ordered Si$_{0.75}$Ge$_{0.25}$O$_{2}$ (P$\bar{4}$); r2SCAN meta-GGA; median optical transition energy E$_{med}$: 13.38 eV; energy of mixing ΔE$_{mix}$ (reference states: SiO$_{2}$ and GeO$_{2}$, both in space group I$\bar{4}$2d): 10.92 meV/atom